DFT results

Calculations on the complex formed by nitrogen substituting for oxygen and magnesium substituting for zirconium in baddeleyite (ZrO2) (charge +2, spin 1/2, on the O site with 3 Zr at a mean 2.09 Å, about C1 symmetry, nucleus: Zr with 7 O at 2.04 to 2.47 Å, 3.54 Å from the atom with the most spin) with DFT-HSE06 (remark: the isotropic part lacks core polarization) yield a ⁹¹Zr dipolar hyperfine term T (A∥ = a_iso + 2T) of -0.96 MHz.

With DFT-HSE06, we obtain for the complex formed by lanthanum substituting for zirconium and aluminum substituting for zirconium in hafnium zirconium oxide (HfZrO4) (Pc) (polar orthorhombic phase, Hf and Zr in alternate (001) planes, charge -1, spin 1/2, about C1 symmetry, nucleus: Zr with 7 O at 2.06 to 2.22 Å, 2.15 Å from the atom with the most spin) (remark: this charge is never the stable one; the isotropic part lacks core polarization) a ⁹¹Zr dipolar hyperfine term T (A∥ = a_iso + 2T) of 0.21 MHz.